compound & symmetry & method & remark & mixing energy relative to NiSi$_2$ and PdSi$_2$ in the Fm$\bar{3}$m structure [meV per atom] \\
\hline
PdNiSi$_4$ & P4/mmm & r²SCAN+rVV10 & doubtful: the cell and its end members may not have kept one structure & 14.57 \\